Computed values

We ran r²SCAN on wurtzite AlAs [P63mc] (using the GaAs cell parameters) and found that its computed band-gap energy is 2.12 eV. Experiment gives unstrained AlAs (F-43m) a band gap of 2.16 eV (298 K).
We ran r²SCAN on CuTe2I [P21/c] (+4.5% shear strain between [001] and [010]) and found that its computed band-gap energy is 0.84 eV. Experiment gives unstrained CuTe2I (P21/c) an optical gap of 1.2 eV (single crystal, 298 K, spectral reflectance).
When SiC3 [Imm2] (+1% uniaxial strain along [100]) is calculated with HSE06@PBE, the computed min. direct gap is 2.188 eV.
We ran r²SCAN+rVV10 on Al5As3GaP3 [P3m1] (+2% (0001) biaxial strain) (remark: doubtful) and found that its CBM effective mass is 0.18 m₀.